- AuPt2S4 (P2/m): DFT-r2SCAN vibrational free energy at 50 K 40 meV per atom, vibrational free energy at 100 K 36 meV per atom, vibrational free energy at 200 K 19 meV per atom, vibrational free energy at 298 K -8 meV per atom, vibrational free energy at 600 K -132 meV per atom, vibrational free energy at 1000 K -354 meV per atom
- PbFCl-type YOCl, at 600 K: DFT-r2SCAN median speed of the phonons responsible for heat conduction along the hardest heat-flow direction 1.8 km s⁻¹, median lifetime of the phonons responsible for heat conduction along the hardest heat-flow direction 1.0 ps
- Ba3Ir2O9 (R-3c): DFT-HSE06 electronic contribution to the dielectric constant 4.90, refraction index 2.21, birefringence δ 0.154, reflectivity below the band gap 0.143, electronic contribution to the polarizability 27.6 Å³ per formula unit
- Al8SiO14 (Pmc21): DFT-r2SCAN frequency of the most intense IR-active phonon 475 cm^-1, integrated intensity of the strongest infrared absorption band 938 km/mol, sum of IR intensities 16422 km/mol, highest LO frequency of the IR-active modes 1084 cm^-1
- ZnGeF6 (R-3), hole transport: r2SCAN + spin-orbit coupling (remark: The holes are so heavy that they may hop rather than move in bands, which the calculation assumes) peak τ-scaled power factor σS²/τ at 300 K 29 ×10¹⁰ W/(m K² s), peak τ-scaled power factor σS²/τ at 600 K 27 ×10¹⁰ W/(m K² s), peak τ-scaled power factor σS²/τ at 900 K 22 ×10¹⁰ W/(m K² s)
- Mg2Cs3Cl7 (I4/mmm): r2SCAN+rVV10 and r2SCAN frequency of the most intense IR-active phonon 249 cm^-1, integrated intensity of the strongest infrared absorption band 741 km/mol, sum of IR intensities 2235 km/mol, highest LO frequency of the IR-active modes 312 cm^-1
- YCd4O10B3 (Cm), mobile electrons: HSE06 + spin-orbit coupling peak τ-scaled power factor σS²/τ at 300 K 2.6 ×10¹⁰ W/(m K² s), peak τ-scaled power factor σS²/τ at 600 K 7.4 ×10¹⁰ W/(m K² s), peak τ-scaled power factor σS²/τ at 900 K 13 ×10¹⁰ W/(m K² s)
- Mn3Ba2As2O2 (I4/mmm): DFT-r2SCAN vibrational free energy at 50 K 33 meV per atom, vibrational free energy at 100 K 29 meV per atom, vibrational free energy at 200 K 11 meV per atom, vibrational free energy at 298 K -18 meV per atom, vibrational free energy at 600 K -150 meV per atom, vibrational free energy at 1000 K -383 meV per atom
- Ba8As5F (I-4), electrons: r2SCAN + spin-orbit coupling (remark: The undoped crystal's own electrons and holes change the coefficient by 10 μV/K or more up to 10¹⁸ per cm³ at 900 K, and the second set's often at heavier doping and lower temperature too. Those values hang on the gap, and on giving electrons and holes the same relaxation time. r2SCAN usually makes a gap too narrow. HSE06 gives these bands a gap of 1.40 eV) peak τ-scaled power factor σS²/τ at 300 K 3.3 ×10¹⁰ W/(m K² s), peak τ-scaled power factor σS²/τ at 600 K 9.5 ×10¹⁰ W/(m K² s), peak τ-scaled power factor σS²/τ at 900 K 16 ×10¹⁰ W/(m K² s)
- Cs3NpO4(OH)2·3H2O (C2/c): DFT-r2SCAN rms vibrational amplitude of O in the a direction at 298 K 0.161 Å, square root of the b-axis mean-square displacement of O at 298 K 0.163 Å, rms displacement of O along c at 298 K 0.156 Å, rms vibrational amplitude of H in the a direction at 298 K 0.186 Å, square root of the b-axis mean-square displacement of H at 298 K 0.203 Å, rms displacement of H along c at 298 K 0.183 Å
- Sn2FeZnO6 (P1): r2SCAN+U magnetic moment 0.00 Bohr magnetons per atom
- open-framework Si (Si24), at 300 K: DFT-r2SCAN lattice thermal conductivity 70 W/(m K), isotopically pure lattice thermal conductivity 73 W/(m K), κ_ph with boundary scattering for 100 nm grains 21 W/(m K), lattice thermal diffusivity α_L 44 mm²/s, constant-volume heat capacity 1.59 MJ/(m³ K), C_v-weighted anharmonic phonon linewidth as % of frequency 0.31 [experiment: Si (diamond, Fd-3m): thermal conductivity 1.45 W/(cm K) (300 K)]
- MgPTe3 (C2/m), at 300 K: r2SCAN+rVV10 median free path ℓ of the phonons that carry heat 36 nm, thermal-conductivity-weighted median phonon group velocity 1.9 km s⁻¹, τ_median of heat-conducting phonons 17 ps
- diamond-cubic Ge (Fd-3m), at 300 K: DFT-r2SCAN median free path ℓ of the phonons that carry heat 290 nm, thermal-conductivity-weighted median phonon group velocity 2.8 km s⁻¹, τ_median of heat-conducting phonons 99 ps
- SnZnSbAs (R3m): r2SCAN+rVV10 averaged Zn self-IFC 82 N/m, averaged Sn self-IFC 158 N/m, averaged Sb self-IFC 133 N/m, averaged As self-IFC 136 N/m
- CuYS2 (P2/m): DFT-r2SCAN ω_max 351 cm^-1, ⟨ω_ph⟩ 188 cm^-1, T_D derived from the average phonon frequency 362 K, width of the widest forbidden frequency range between phonon bands 13 cm^-1, ZPVE 35.0 meV per atom, isochoric specific heat capacity (298 K) 0.425 kJ/(kg K)
- GdLiP4O12 (C2/c): DFT-r2SCAN rms vibrational amplitude of Li in the a direction at 298 K 0.121 Å, square root of the b-axis mean-square displacement of Li at 298 K 0.101 Å, rms displacement of Li along c at 298 K 0.116 Å, rms vibrational amplitude of Gd in the a direction at 298 K 0.076 Å, square root of the b-axis mean-square displacement of Gd at 298 K 0.074 Å, rms displacement of Gd along c at 298 K 0.075 Å
- Bi2Se3O9 (P21/c): DFT-r2SCAN (remark: without LO-TO splitting) highest Γ-point phonon frequency 821 cm^-1
- MgAgP (F-43m): DFT-r2SCAN maximum thickness-shear electromechanical coupling coefficient k² 0.7 %, maximum effective transverse piezoelectric stress constant of a clamped thin film 0.24 C m⁻², highest figure of merit for piezoelectric energy harvesting 0.31 GPa
- SrMg2Sb2 (P-3m1), electrons: HSE06 + spin-orbit coupling thermoelectric power (TEP) at 600 K with doping of 1e+18 per cubic centimetre -595 μV/K, thermoelectric power (TEP) at 600 K with doping of 1e+19 per cubic centimetre -397 μV/K, thermoelectric power (TEP) at 600 K with doping of 1e+20 per cubic centimetre -208 μV/K, thermoelectric power (TEP) at 600 K with doping of 1e+21 per cubic centimetre -62 μV/K
- Bi2OS2 (Cmc21), electrons: HSE06 + spin-orbit coupling thermoelectric power (TEP) at 600 K with doping of 1e+18 per cubic centimetre -463 μV/K, thermoelectric power (TEP) at 600 K with doping of 1e+19 per cubic centimetre -270 μV/K, thermoelectric power (TEP) at 600 K with doping of 1e+20 per cubic centimetre -114 μV/K, thermoelectric power (TEP) at 600 K with doping of 1e+21 per cubic centimetre -74 μV/K
- ScAl(BO3)2 (R-3), at 600 K: DFT-r2SCAN frequency at 50% cumulative lattice thermal conductivity 142 cm^-1, frequency at 90% cumulative lattice thermal conductivity 349 cm^-1
- CaBa2Se3 (P-3m1): r2SCAN+rVV10 root-mean-square displacement of Ba along one axis at 0 K 0.039 Å, root-mean-square displacement of Ca along one axis at 0 K 0.054 Å, root-mean-square displacement of Se along one axis at 0 K 0.045 Å
- cubic inverse perovskite Ca3SiO, hole transport: r2SCAN + spin-orbit coupling (remark: The undoped crystal's own electrons and holes change the coefficient by 10 μV/K or more up to 10¹⁸ per cm³ at 300 K, up to 10¹⁹ at 600 K and up to 10¹⁹ at 900 K, and the second set's often at heavier doping and lower temperature too. Those values hang on the gap, and on giving electrons and holes the same relaxation time. r2SCAN usually makes a gap too narrow. HSE06 gives these bands a gap of 0.46 eV) thermoelectric power (TEP) at 300 K with doping of 1e+18 per cubic centimetre 334 μV/K, thermoelectric power (TEP) at 300 K with doping of 1e+19 per cubic centimetre 174 μV/K, thermoelectric power (TEP) at 300 K with doping of 1e+20 per cubic centimetre 60 μV/K
- Cu2AgAsS4 (I-42m): DFT-r2SCAN averaged Ag self-IFC 49 N/m, averaged Cu self-IFC 59 N/m, averaged As self-IFC 231 N/m, averaged S self-IFC 130 N/m
- Ca3B4H12O3 (Cmc21): DFT-r2SCAN (remark: signs depend on the cell's orientation) NLO coefficient d31 0.68 pm/V, NLO coefficient d33 -0.34 pm/V, NLO coefficient d32 -0.26 pm/V
- Pd3MnO8 (R-3m), at 600 K: DFT-r2SCAN lattice thermal conductivity 28 W/(m K), isotopically pure lattice thermal conductivity 29 W/(m K), κ_ph with boundary scattering for 100 nm grains 16 W/(m K), lattice thermal diffusivity α_L 9.3 mm²/s, constant-volume heat capacity 3.02 MJ/(m³ K), C_v-weighted anharmonic phonon linewidth as % of frequency 0.64
- Ti8Sr7BaO24 (Pm-3m): DFT-HSE06 electronic contribution to the dielectric constant 5.12, refraction index 2.26, birefringence δ 0.000, reflectivity below the band gap 0.150, electronic contribution to the polarizability 66.5 Å³ per formula unit
- C4H7InO5 (Cmcm), mobile electrons: HSE06 + spin-orbit coupling thermoelectric power (TEP) at 600 K with doping of 1e+18 per cubic centimetre -556 μV/K, thermoelectric power (TEP) at 600 K with doping of 1e+19 per cubic centimetre -360 μV/K, thermoelectric power (TEP) at 600 K with doping of 1e+20 per cubic centimetre -175 μV/K, thermoelectric power (TEP) at 600 K with doping of 1e+21 per cubic centimetre -47 μV/K
- Bi2Ge3S6 (C2/m): DFT-r2SCAN calculated E_g 0.56 eV
- MgSr2SbAs (Cmc21): r2SCAN+rVV10 ω_max 280 cm^-1, highest zone-centre LO frequency 280 cm^-1, ⟨ω_ph⟩ 135 cm^-1, T_D derived from the average phonon frequency 260 K, width of the widest forbidden frequency range between phonon bands 18 cm^-1, ZPVE 25.2 meV per atom
- BeMgS2 (Cm): DFT-r2SCAN (remark: without LO-TO splitting) highest Γ-point phonon frequency 550 cm^-1